Calculated properties

r²SCAN+rVV10 with HSE06 band edges gives hexagonal boron nitride (0001) grown on cadmium chloride (0001), lattice match 2 an Ev(BN) - Ev(CdCl2) of 1.80 eV and an Ec(BN) - Ec(CdCl2) of 2.46 eV.
r²SCAN+rVV10 with HSE06 band edges gives CuBSe2(110) grown on iron disilicide (010) an Ev(CuBSe2) - Ev(FeSi2) of -0.120 eV and an Ec(CuBSe2) - Ec(FeSi2) of 0.602 eV.